DFT results

Task: estimate the DFT-LDA result for Al₃IrCo₂ (space group P-3m1).
Answer: ΔH_mix relative to CoAl (Pm-3m) and IrAl (Pm-3m) 10.09 meV/atom